Simulation summary

crystal	symmetry	system	theory	remark	result
wurtzite GaN	P63mc	P on N's site next to interstitial N	HSE06	P_N–N_i(+3) has rearranged away from the named sites	μ_spin(q = +3) 0 Bohr magnetons
ordered Hf₀.₅Zr₀.₅O₂	#7	Mg_Hf-W_Hf associate, atomically ordered alloy	HSE06	some electrons of Mg_Hf–W_Hf(-5) may be the host's own; Mg_Hf–W_Hf(-5) may not be converged	μ_spin(q = -5) 1 Bohr magnetons
zinc-blende indium(III) phosphide	#216	P_In-Sn_In associate	HSE06	-	μ_spin(q = +3) 0 Bohr magnetons; μ_spin(q = +2) 1 Bohr magnetons; μ_spin(q = +1) 0 Bohr magnetons
hafnia	#29	Al_Hf-Ta_Hf associate	HSE06	some electrons of Al_Hf–Ta_Hf(-4) may be the host's own; Al_Hf–Ta_Hf(-4) may not be converged	μ_spin(q = -4) 0 Bohr magnetons